Simulation summary

| formula | symmetry | system | theory | result |
|---|---|---|---|---|
| Sc2InAlN4 | R3m | - | PBEsol on HSE06 bands+SOC | direction-averaged μ_e at 300 K 236.7 cm2/V·s; in-plane (basal) electron mobility at 300 K 266.2 cm2/V·s; μ_e,∥c (300 K) 177.7 cm2/V·s; mean electron mobility in the plane of strain at 300 K 266.2 cm2/V·s; mobility of electrons along the normal to the strained plane at T = 300 K 177.7 cm2/V·s; isotropically averaged hole mobility (T = 300 K) 114.7 cm2/V·s |
| Al₂PAs | P3m1 | +1.5% axial strain in the [0001] direction | PBEsol on HSE06 bands+SOC | direction-averaged μ_e at 300 K 331.2 cm2/V·s; electron mobility parallel to the applied stress at 300 K 441.6 cm2/V·s; μ_n (⊥ stress, avg., 300 K) 276.1 cm2/V·s; isotropically averaged hole mobility (T = 300 K) 264.7 cm2/V·s; 300 K mobility of holes in the loading direction 88.41 cm2/V·s; average hole mobility perpendicular to the stress at 300 K 352.8 cm2/V·s |
| CdZnSeTe | R3m | +0.8% biaxial strain in the (10-10) plane | PBEsol on HSE06 bands+SOC | direction-averaged μ_e at 300 K 846.8 cm2/V·s; mean electron mobility in the plane of strain at 300 K 850.6 cm2/V·s; mobility of electrons along the normal to the strained plane at T = 300 K 839.2 cm2/V·s; isotropically averaged hole mobility (T = 300 K) 134.7 cm2/V·s; mean mobility of holes parallel to the strained plane at 300 K 96.86 cm2/V·s; hole drift mobility perpendicular to the plane of strain (T = 300 K) 210.4 cm2/V·s |
| MgZnSe₂ | I4̄2d | - | PBEsol on HSE06 bands+SOC | direction-averaged μ_e at 300 K 430.8 cm2/V·s; in-plane (basal) electron mobility at 300 K 432.4 cm2/V·s; μ_e,∥c (300 K) 427.7 cm2/V·s; isotropically averaged hole mobility (T = 300 K) 32.29 cm2/V·s; in-plane (ab) hole mobility at 300 K 31.97 cm2/V·s; c-axis hole mobility at 300 K 32.94 cm2/V·s |